Simulation summary

According to BEEF-vdW, a V(P)^{×} center (10-fold site) in triclinic nickel phosphide (Ni12P5) (P-1) (supercell size: 34 atoms, chemical potential limit: P-rich) (remark: doubtful: it includes the strain energy of another functional's geometry) has an E_f of 1.86 eV. At the r2SCAN+D3(BJ) level, a V(Sb)^{×} center (8-fold site) in tetragonal zirconium platinum antimonide (Zr3Pt4Sb4) (I-42m) (33-atom cell, chemical potentials of the pure elements) shows an E_f of 5.01 eV. According to r2SCAN+SOC, a V(Hf)^{×} center in cubic Mg-Hf-Rh-Ga compound MgHfRhGa (F-43m) (32-atom cell, chemical potentials of the pure elements) (remark: doubtful: it includes the strain energy of another functional's geometry) has an E_f of 1.43 eV. According to GGA-PBEsol, a Cu(Al)^{×} center in L21 ScCu2Al (32-atom cell, chemical potentials of the pure elements) has an E_f of 1.31 eV. According to HSE06 hybrid DFT, a Sc(Zn)^{×} center in cubic Sc-Cu-Zn-Al compound ScCuZnAl (F-43m) (32-atom cell, chemical potentials of the pure elements) (remark: doubtful: it includes the strain energy of another functional's geometry) has an E_f of 1.80 eV. According to GGA-PBEsol, a Mn(Ni)^{×} center in monoclinic Mn-Fe-Co-Ni compound MnFe4CoNi2 (P2/m) (32-atom cell, chemical potentials of the pure elements) (remark: doubtful) has an E_f of -0.02 eV. At the MACE-MPA-0 (machine-learned potential) level, a V(Si)^{×} center (site 2 of 3) in tetragonal strontium magnesium silicide (Sr2Mg5Si3) (P4mm) (30-atom cell, chemical potentials of the pure elements) shows an E_f of 1.51 eV. According to SevenNet-l3i5 (machine-learned potential), a Cs(i)^{×} center in orthorhombic cesium titanium antimonide (Cs2TiSb2) (Ibam) (30-atom cell, chemical potentials of the pure elements) (remark: doubtful) has an E_f of -0.61 eV. According to r2SCAN meta-GGA, a neutral Cu vacancy in CuAsO4 (C2/c) (36-atom cell, from the pure elements) has an E_f of 6.59 eV. At the DFT-LDA level, an Au(Pd)^{×} center in rhombohedral Pd-Au-Sn compound Pd6AuSn12 (R-3) (38-atom cell, chemical potentials of the pure elements) (remark: doubtful: it includes the strain energy of another functional's geometry) shows an E_f of 0.49 eV. According to r2SCAN meta-GGA, a C(i)^{×} center in trigonal tantalum rhodium phosphide (TaRhP) (P31m) (27-atom cell, chemical potentials of the pure elements) has an E_f of 1.99 eV. At the GGA-PBEsol level, an Al(Ga)^{×} center in orthorhombic Pt-Ga-Al compound PtGaAl4 (Fddd) (24-atom cell, chemical potentials of the pure elements) shows an E_f of 0.65 eV. According to GGA-PBEsol, a V(In)^{×} center (site 1 of 6) in triclinic In6AlP5Sb2 (P1) (28-atom cell, chemical potentials of the pure elements) has an E_f of 2.35 eV. According to MS-PBEl, a V(Ge)^{×} center (next to 1 C) in monoclinic Ge4Si3C3 (Cm) (30-atom cell, chemical potentials of the pure elements) (remark: doubtful: the cell's symmetry or starting geometry may have kept it from a lower structure) has an E_f of 0.37 eV. At the GGA-PBEsol level, an Al(i)^{×} center in tetragonal La-Ga-Al compound LaGa3Al (I4mm) (25-atom cell, chemical potentials of the pure elements) shows an E_f of 2.99 eV. According to r2SCAN meta-GGA, a Ca(i)^{×} center in hexagonal Ca-Mg compound Ca3Mg4 (P6_3/m) (supercell size: 28 atoms, chemical potential limit: Mg-rich) has an E_f of 1.10 eV. At the r2SCAN+D3(BJ)-ATM level, a Te(Se)^{×} center in orthorhombic YAgSeTe (Cmm2) (32-atom cell, chemical potentials of the pure elements) shows an E_f of 0.76 eV. According to HSE06 hybrid DFT, a S(Hg)^{×} center in orthorhombic magnesium mercury sulfide (Mg3HgS4) (Cmmm) (32-atom cell, chemical potentials of the pure elements) (remark: doubtful: it includes the strain energy of another functional's geometry) has an E_f of 1.91 eV. At the r2SCAN meta-GGA level, a V(Ba)^{×} center in rhombohedral barium zirconium phosphide (BaZrP2) (R-3m) (28-atom cell, chemical potentials of the pure elements) shows an E_f of 4.09 eV. At the HSE06 hybrid DFT level, a Ge(Si)^{×} center (next to 4 Si) in tetragonal SnGe2Si5 (P-42m) (32-atom cell, chemical potentials of the pure elements) (remark: doubtful: it includes the strain energy of another functional's geometry) shows an E_f of 0.00 eV. At the GGA-PBEsol level, a neutral Se vacancy (4-fold site) in TlCuZrSe3 (Cmcm) (36-atom cell, from the pure elements) shows an E_f of 2.68 eV. According to GGA-PBEsol, a V(Mg)^{×} center (site 2 of 3) in orthorhombic Mg-Y compound Mg5Y3 (Cmmm) (supercell size: 32 atoms, chemical potential limit: Y-rich) has an E_f of 1.28 eV. According to r2SCAN meta-GGA, a V(O)^{×} center in rhombohedral magnesium lanthanum molybdenum oxide (MgLa2MoO6) (R-3) (30-atom cell, chemical potentials of the pure elements) has an E_f of 5.32 eV. According to GGA-PBEsol, a V(O)^{×} center (4-fold site) in LaYbO3 perovskite (40-atom cell, chemical potentials of the pure elements) (remark: doubtful) has an E_f of 3.09 eV. At the PET-OMAD-S (machine-learned potential) level, a neutral Te vacancy (site 2 of 2) in Zn5S2SeTe2 (Cm) (30-atom cell, from the pure elements) shows an E_f of 2.64 eV. At the r2SCAN meta-GGA level, a V(Sc)^{×} center in tetragonal Sc-Pd-Ag compound Sc2Pd2Ag (P4/mbm) (30-atom cell, chemical potentials of the pure elements) (remark: doubtful) shows an E_f of 2.43 eV. According to optB88-vdW, a neutral Cu-on-Pd antisite (next to 4 Cu and 8 Pd) in NbPd6Cu (P4/mmm) (32-atom cell, from the pure elements) (remark: doubtful: it includes the strain energy of another functional's geometry) has an E_f of -0.09 eV. At the r2SCAN meta-GGA level, a neutral O vacancy (site 2 of 3) in SrPbHf2O6 (Imm2) (30-atom cell, from the pure elements) shows an E_f of 6.23 eV. At the GGA-PBEsol level, a Vac(V)^{×} center in cubic V-W compound V2W (Fd-3m) (supercell size: 24 atoms, chemical potential limit: W-rich) shows an E_f of 2.76 eV. According to BLYP, a V(S)^{×} center (site 1 of 2) in trigonal Zn3SSe2 (P3m1) (36-atom cell, chemical potentials of the pure elements) (remark: doubtful: it includes the strain energy of another functional's geometry) has an E_f of 3.63 eV. At the HSE06+D3(BJ) level, a neutral F interstitial in TiPt3Se8 (P-3m1) (36-atom cell, from the pure elements) (remark: doubtful: it includes the strain energy of another functional's geometry) shows an E_f of -1.80 eV. At the GGA-PBEsol level, a neutral Rh vacancy (site 1 of 3) in Y4Rh3Pt (P4/mmm) (32-atom cell, from the pure elements) shows an E_f of 1.62 eV.